First-principles data

| formula | space group | theory | result | expt. |
|---|---|---|---|---|
| MgSiO3 post-perovskite | Cmcm | r2SCAN+D3(BJ) | calculated band gap 6.07 eV | MgSiO3 (enstatite, Pbca): band gap = 8.8 eV (300 K, normal-incidence specular reflectance) |
| platinum ditelluride | #58 | optB88-vdW | electronic density of states near the Fermi level (within about 0.2 eV) 0.698 states/eV per atom | - |